compound	theory	remark	EF − Ev at the interface [eV]
largely disordered CrHf electrode on a-HfSiO4, with 7 interfacial O atoms per nm²	r2SCAN with HSE06 band edges	a learned potential made the glass; doubtful	4.792
crystalline Cu3Ni electrode on a-ZrO2	r2SCAN with HSE06 band edges	a learned potential made the glass; doubtful	3.309